Within r²SCAN, an O atom (bonded to 3 In and 1 Zn; 2.96 Å from the defect) at an O vacancy holding one H (charge +1; as H on metal; the missing O was bonded to 3 In and 1 Ga; nearest metals Ga at 1.9 Å, In at 2.3 Å, In at 2.4 Å, In at 2.5 Å and In at 3.0 Å) in a-InGaZnO4 at a low density of 5.53 g/cm³ (remark: such values missed their lab check; a learned potential made the glass; the sign means little, as η is near 1) is found to have a ¹⁷O C_Q of -1.77 MHz and a ηQ of 0.97.